Computed values

r²SCAN predicts that the point defect V_O in bixbyite diindium trioxide (defect charge of 0) (remark: such values missed their lab check; this charge is never the stable one in HSE06) has a mean initial-state O 1s binding energy shift of 3 atoms at 2.7 Å from the defect centre, relative to the pristine crystal of 0.36 eV, an initial-state ΔBE(O 1s) vs. defect-free crystal (single atom at r = 2.8 Å from defect center) of 0.31 eV, an initial-state ΔBE(O 1s) vs. defect-free crystal (single atom at r = 2.9 Å from defect center) of 0.17 eV, an oxygen 1s initial-state chemical shift in binding energy, referenced to the perfect lattice and averaged over the 2 atoms in the lower-valued of 2 distinct sets lying 3.3 Å from the centre of the defect of 0.08 eV, an initial-state O 1s core-level binding energy shift relative to the pristine crystal, averaged over 2 atoms at 3.3 Å from the defect center (higher value of 2 inequivalent site types at that distance) of 0.11 eV and an initial-state ΔEB(O 1s), defective minus perfect crystal, for a single atom 3.6 Å from the defect centre (lower signed value of 2 site types there) of 0.01 eV.
r2SCAN+rVV10 gives the 5-cation-layer free-standing (100) slab of NaCl-type AlN (Fm-3m) (clean surface) (remark: this method missed its lab check) a Δd_1,2/d_bulk (cation layers counted from the surface, average of both surfaces) of -1.7 % and a Δd_2,3/d_bulk (cation layers counted from the surface, average of both surfaces) of 0.4 %.
r2SCAN+rVV10 predicts that Bi (single atom) / free-standing pristine 1L 1T-PtS₂ (adsorbed state, 48-atom supercell of the sheet) has a HOMO level, with the atom-side vacuum level as zero of -5.40 eV and an E_LUMO − E_vac (atom side) of -4.75 eV.
ωB97M-V/C-PCM//B3LYP-D4 predicts that the aqueous oxidation of the Ge-Si bond of GeH(SiH3)F-SiH3 (a cluster model of SiGe) by HO2⁻ (3 further explicit waters, etchant at 1 mol/L, an alternative to the lowest path found, multistep oxidation) (remark: this method missed its lab check; ωB97M-V's barriers for Ge and SiGe are far above those from measured etch rates) has an overall free-energy barrier ΔG‡ (25 °C, largest climb from the reactants or any earlier minimum) of 34.3 kJ mol⁻¹.
r²SCAN predicts that heavily doped Ge (Fd-3m) with C substituting for 1.56% of the host atoms (6.8×10²⁰ cm⁻³) (regularly spaced neutral dopants, constrained to the pristine r2SCAN cell, no SO coupling, CBM assigned to the L point) (remark: not checked against measurements; the doped cell is a semimetal) has a Γ-valley energy relative to the conduction band minimum in the undoped host of -0.061 eV, an undoped-host conduction valley offset from the CBM at 0.81 along Γ→X of 0.346 eV and a Δ-valley shift with respect to the CB edge due to doping (valley at 0.81 of Γ→X) of 0.033 eV.
ωB97M-V/C-PCM//B3LYP-D4 predicts that Si–O bond cleavage in SiF₃-OSiF₃ (a cluster model of SiO₂) by HF together with H₃O⁺ in aqueous solution (associative reaction path, 1 M etchant as a preformed complex, 3 added explicit waters) (remark: this method missed its lab check; rough, as its top isn't a saddle) has an overall free-energy barrier ΔG‡ (25 °C, largest climb from the reactants or any earlier minimum) of 68.6 kJ mol⁻¹ and a log10 of the Eyring rate constant per bond (s⁻¹) at 25 °C and 1 M preassociated etchant of 0.8.
DD-PBE0 predicts that oxygen vacancy, amorphous InGaZnO₄, 270 K/ps cooling (EF − E_CBM = 0, Δμ = 0 with respect to ½O₂) (remark: a learned potential made the glass; not checked against measurements) has a standard deviation over samples of the formation energy at the most stable site, charge +2 of 0.27 eV and a standard deviation over samples of the formation energy at the most stable site, charge 0 of 0.23 eV.
r²SCAN predicts that hydrogen interstitial near the heterointerface of an amorphous HfO₂ film on amorphous Al₂O₃ (depth of 1.9 Å in amorphous Al₂O₃ from interface 2, 1 O neighbor(s) in charge state +1, 2 Hf neighbor(s) in charge state -1, EF = E_VBM of a-HfO₂, referenced to molecular H₂) (remark: one site in one model; the H stays a proton, with its electrons on the stack's own atoms; not checked against measurements) has a formation energy of the 0 charge state of 1.73 eV.
r2SCAN+rVV10 predicts that the reaction La(NMe2)* + 2 F* → La vacancy + LaF2(NMe2)(g) at a top La atom (originally bonded to 9 F) on (0001) LaF₃ (in-plane supercell area: 1.33 nm2) (remark: not checked against measurements) has an E_des(etch product) of 5.99 eV.
PBE0-D3(BJ)//ωB97X-D3(BJ) predicts that dissociative electron ionisation of an isolated GeH(NH₂) molecule into GeH⁺, neutral NH₂ and 2 outgoing electrons (remark: not checked against measurements) has a thermochemical threshold at 0 K of 11.53 eV.
rev-vdW-DF2 gives the overall reaction TiCl₄(g) + 4 SiH₂I₂(g) = TiSi₂(s) + 2 SiCl₂(g) + 8 HI(g) (remark: this method missed its lab check, putting depositions too far uphill) a reaction energy from total electronic energies of 7.66 eV, a reaction free energy ΔG(T = 200 °C, pi = 1 bar for each gas) of 4.19 eV, a reaction free energy ΔG(T = 300 °C, pi = 1 bar for each gas) of 3.56 eV and a reaction free energy ΔG(T = 400 °C, pi = 1 bar for each gas) of 2.92 eV.
RPBE//rev-vdW-DF2 predicts that the reaction SiH3Cl* → SiH2Cl* + H* on Si-terminated ZrSi2(021) (axes c < a < b) (remark: DFT didn't follow the whole path) has an activation barrier relative to the adsorbed reactant of 0.40 eV and a transition-state energy relative to the gas-phase reactant of 0.45 eV.
rev-vdW-DF2 gives IrF₅/Ir(111) a minimum Ir(ads)-Ir(surf) bond distance of 2.60 Å, a d_min(F–Ir), adsorbate F to surface Ir of 2.18 Å and a max. Ir-F bond length (adsorbate) of 2.02 Å.
r²SCAN predicts that S on As's site in CuAu-I ordered InGaAs2 (P-4m2) (In and Ga in alternate (001) planes (the real alloy is mostly random), charge +1, atom: Ga with 3 As at 2.46 Å and 1 S at 2.52 Å, 2.5 Å from the defect) has a ground-state Bader charge of Ga of 0.76 e and a Ga Bader charge variation ΔQ with respect to the perfect lattice of 0.08 e.
r2SCAN+rVV10 on r2SCAN geometries predicts that Mo interstitial in a-Zn₂SiO₄ (+3 charge state, Fermi level at the middle of the gap, averaged over supercells using the most stable site in each) (remark: not checked against measurements; a learned potential made the glass) has a solution energy relative to bulk Mo of -0.27 eV and a solution energy relative to a free Mo atom of -6.25 eV.
r2SCAN-D4/SMD//B3LYP-D4 with no outer waters predicts that the substitution of CH₄N₂S for H₂O in aqueous [Zn(H₂O)₆]²⁺ to form [Zn(CH₄N₂S)(H₂O)₅]²⁺ (ligand, in any protonation state: thiourea) (remark: the same calculation in ωB97M-V/SMD missed its lab check; the method's mean absolute error on like measurements is 8.8 log units) has a log₁₀ K_bind (25 °C) of -0.3.
transition-state theory on RPBE//r2SCAN+rVV10 gives the reaction HfCl4 → HfCl3* + Cl* (dissociative adsorption) on bare α-quartz SiO2(0001), closed by siloxane bridges (1.44 nm² simulation cell) (remark: r2SCAN+rVV10 missed its lab check on barriers; a lower path may exist; may be largely strain; the saddle may be that of another motion) a log10 r (r in s⁻¹ per free site), from the gas phase at 1 Torr and 100 °C of -62.3, a log10 r (r in s⁻¹ per free site), from the gas phase at 1 Torr and 200 °C of -49.1, a log10 r (r in s⁻¹ per free site), from the gas phase at 1 Torr and 300 °C of -40.4 and a log10 r (r in s⁻¹ per free site), from the gas phase at 1 Torr and 400 °C of -34.2.
r2SCAN+rVV10 predicts that a rutile cell of 8 TiO₂ formula units in which hafnium replaces 1 of the titanium atoms (fully strained epitaxial (101) film on SnO₂, P1 phase) (remark: not checked against measurements; for one orientation of the dopants) has a calculated energy gap of 2.5 eV.
r2SCAN+rVV10 gives ZnMe2 adsorbed on hydroxylated monoclinic ZrO2(-111), with 4.5 bridging OH per nm² (coverage 0.75 per nm², intact) (remark: a bond of the surface opens) a q_ads (Bader, net) of 0.00 e and an adsorbate-induced shift of the vacuum level of 0.09 eV.
LC-ωPBE-D3(BJ)/SMD//B3LYP-D4 predicts that the HCl + SiF₃(OSiH₃) reaction yielding SiF₃Cl + SiH₃(OH) in water (in pure water, 1 M undissociated molecules, continuum solvation only) (remark: checked against only a few measurements) has a ΔrG(25 °C) of 34.2 kJ mol⁻¹.
RPBE//rev-vdW-DF2 predicts that an adsorbed layer of CHC on Si-terminated TaSi₂(101̄2) (periodic surface cell of 1.53 square nanometres) (remark: not checked against measurements) has an average formation energy per adsorbate at a coverage of 0.7 nm⁻², relative to gas-phase CH₄ and H₂ of 2.82 eV, an average formation energy per adsorbate at a coverage of 2.6 nm⁻², relative to gas-phase CH₄ and H₂ of 2.97 eV, an average formation energy per adsorbate at a coverage of 3.9 nm⁻², relative to gas-phase CH₄ and H₂ of 2.98 eV and an average formation energy per adsorbate at a coverage of 4.6 nm⁻², relative to gas-phase CH₄ and H₂ of 3.18 eV.
r2SCAN + SOC + Boltzmann transport with a constant mean free path gives Rb3Au7 (Cmmm) (r2SCAN structure, axes a < c < b) (remark: the same calculation in r2SCAN missed its lab check; a component's sign depends on the scattering that is assumed; so anisotropic that a polycrystal's value can lie far from the mean) a weak-field ordinary Hall coefficient at 295 K with the magnetic field along the a axis of -1.54 ×10⁻¹⁰ m³/C, an ordinary RH (B ∥ b, B → 0, 295 K) of -5.65 ×10⁻¹⁰ m³/C, a low-field ordinary RH (295 K, H ∥ c) of 5.89 ×10⁻¹⁰ m³/C and a directionally averaged low-field Hall coefficient R0 at T = 295 K of -0.434 ×10⁻¹⁰ m³/C.
r2SCAN ΔSCF on r2SCAN+rVV10 geometries predicts that a C atom (in C2H5S, which has no bond to the surface; bonded to 2 H, C and S) of the adsorbed product of the step OH* + EtSH → SEt* + H2O on hydroxylated MgO(111) (13.1 bridging OH/nm²) (adsorbed at an areal density of 1.09/nm²) (remark: not checked against measurements; the product may have lower forms) has a core-level C 1s binding-energy shift (relative to C bonded to 2 H, C and S in gaseous EtSH) of -3.29 eV, an initial-state part of the C 1s shift (relative to C bonded to 2 H, C and S in gaseous EtSH) of -1.97 eV and a final-state (screening) part of the C 1s shift (relative to C bonded to 2 H, C and S in gaseous EtSH) of -1.32 eV.
r2SCAN+rVV10 gives a loss peak (mostly the symmetric C-H stretch of CH3 bonded to Si) in the infrared difference spectrum (after less before, reacting groups only, field normal to the surface, 20 cm-1 line width) of the step Cl* + SiMe3* → SiMe3Cl (earlier: SiMe3Cl dissociates at its bond to Cl) on adsorbate-free Ru(0001) (slab model with a cell area of 1.0 nm²) (remark: such values missed their lab check in r2SCAN+rVV10; the product may have lower forms) a harmonic vibrational wavenumber ν̃ of 2991 1/cm.
B2GP-PLYP-D3(BJ)//ωB97X-D3(BJ) predicts that the gas-phase DEA channel Co(SiCl₃)(CO)₃ + e⁻ → Co(SiCl₃)(CO)₂⁻ + CO (remark: not checked against measurements; the double hybrid and the other functionals disagree; spin-contaminated) has a thermochemical threshold at 0 K of 0.56 eV.
ωB97M-V//r2SCAN+rVV10 gives HfCl4 adsorbed on a full inhibitor layer of butanethiol (bound by BuSH + OH* → C4H9S* + H2O; 3.3 per nm²) on amorphous HfO₂ with 6.7 OH per 100 Å² of surface (1.19 nm² periodic slab model) (remark: not checked against measurements; includes a rearrangement of the surface; one patch of a glass that a learned potential made) a ΔE_ads for the molecularly adsorbed state (negative = stable) of -1.71 eV.
transition-state theory with Eckart tunneling on ωB97M-V//ωB97X-D3(BJ) gives the gas-phase ligand exchange Pt(MeCp)(CH3)3 + AlCl3 → Pt(CH3)3Cl + Al(MeCp)Cl2 (remark: not checked against measurements; in ωB97M-V at 300 °C it's limited by the products' separation, so only an upper bound; overstated, as the saddle lies below the reactants) a base-10 logarithm of the high-pressure-limit probability of reaction per collision at 100 °C of -12.6, a base-10 logarithm of the high-pressure-limit probability of reaction per collision at 200 °C of -9.7, a base-10 logarithm of the high-pressure-limit probability of reaction per collision at 300 °C of -7.8 and a base-10 logarithm of the high-pressure-limit probability of reaction per collision at 400 °C of -6.5.
r²SCAN gives an O atom (bonded to 3 Ga; 3.74 Å from the defect) at interstitial H (charge -1; as H on metal; nearest metals Ga at 1.6 Å, Zn at 2.1 Å, Ga at 2.7 Å, Ga at 3.1 Å and Ga at 3.2 Å) in non-crystalline In–Ga–Zn oxide with [In]:[Ga]:[Zn] = 1:2:1 (remark: such values missed their lab check; a learned potential made the glass; usually not the lowest form at this charge; includes a lasting rearrangement of the glass) a ¹⁷O NMR quadrupolar coupling parameter C_Q of 5.61 MHz and an EFG asymmetry parameter η of 0.17.
RPBE//rev-vdW-DF2 predicts that the reaction Al(N(CH3)2)Cl* → Al(N(CH3)2)* + Cl* on Al-terminated RuAl(100) has an activation barrier relative to the adsorbed reactant of 0.51 eV.
r2SCAN on r2SCAN+rVV10 geometries gives a surface Y atom (bonded to 5 O, and to Cl of the adsorbate; 0.8 Å below the adsorbate-free surface's top heavy atom; one of 3 alike) beside reacted MoO2Cl2 (split into ClMoO2 (on O and Y) and Cl (on Y)) on Y₂O₃(111) (bixbyite, clean surface) (adsorbed at an areal density of 0.52/nm²) (remark: other products may be lower) a Bader charge on Y in the ground state of 2.18 e, a final-state partial charge on Y from Bader analysis, including the charge of the core hole of 2.50 e and a range of initial-state Y 3d5/2 core-level shifts among like atoms (max − min) of 0.30 eV.
GGA-PBEsol gives randomly distributed Ir_Al substitutional defects in cubic AlIr (Pm3̄m) (11.8 defects per 100 lattice sites, i.e. 24% of the Al sublattice) (remark: a cell changed shape, which a film might not allow) an electronic density of states at the Fermi energy, N(EF) of 0.47 states/(eV atom).
r2SCAN+rVV10 predicts that ZrO₂ (Pca2₁) doped with Si at 6.25% of the cation sublattice (epitaxially strained to the (001) plane of the polar phase at -1% biaxial strain, in its own lowest-energy orientation, single Zr₃₀Si₂O₆₄ SQS) (remark: not checked against measurements) has an energy relative to the polar orthorhombic Pca2_1 film of 0.0 meV per formula unit.